Simulation summary

When the Au-Cu-Sn compound Au5CuSn6 (P-3m1, trigonal) is calculated with DFT-PBEsol, the formation energy is -0.20 eV/atom. When wurtzite SiGe (P63mc) is calculated with r2SCAN+SOC (remark: doubtful: it includes the strain energy of another functional's geometry), the formation energy is 0.03 eV/atom.